Simulation summary

- amorphous indium gallium zinc oxide with an atomic ratio of In:Ga:Zn = 10:1:1, In atom (bonded to 4 O; 2.97 Å from the defect) at interstitial H (charge -1; as a hydroxyl; nearest metals Zn at 2.5 Å, In at 2.6 Å, In at 2.6 Å, In at 3.0 Å and In at 3.3 Å): r2SCAN meta-GGA (remark: such values missed their lab check, which had only other elements; a learned potential made the glass; it may ionize in a larger cell; metals trap two of the electrons, and in HSE06 such forms are almost never as stable as charge +1) quadrupole coupling C_Q of ¹¹⁵In -261 MHz, field-gradient asymmetry η 0.81
- w-Al0.83Sc0.17N with mutually compensating cation and nitrogen vacancies (2.08% and 2.08% of the respective sublattices), zero stress, single Al39Sc8N47 SQS, homogeneous polarization switching via the nonpolar h-BN-like phase: r²SCAN+rVV10 (remark: not checked against measurements) switching barrier 117.0 meV per formula unit, energy of the reversed state relative to the start, with the dopants left in place 2.7 meV per formula unit
- tetragonal WSi2 (I4/mmm), substitutional cobalt impurity at the tungsten site (Co_W): PBEsol on r²SCAN geometries magnetic moment of Co 0.56 μB
- hydroxylated monoclinic HfO2(-111), with 2.3 terminal OH and 2.3 bridging OH per nm², reaction O-H* + MoO2Cl2 → O-MoO2Cl* + HCl, 1.31 nm² cell, gas at 10 Pa: transition-state theory on rev-vdW-DF2//r²SCAN+rVV10 (remark: this method missed its lab check on sticking probabilities; a lower path may exist; with estimated vibrations) log10 of the net rate per site in s⁻¹, ignoring competing reactions (150 °C) 4.3, log10 of the net rate per site in s⁻¹, ignoring competing reactions (250 °C) 4.2, log10 of the net rate per site in s⁻¹, ignoring competing reactions (350 °C) 4.2, log10 of the net rate per site in s⁻¹, ignoring competing reactions (450 °C) 4.1